A neutral germanium antisite on the sulfur site in Ni₅GeS₂ in I4/mmm (32-atom supercell, referenced to the pure elements) was studied in PET-OMat-S (machine-learned potential) (remark: doubtful: it includes the strain energy of another functional's geometry), where its ΔEf equals 1.1 eV.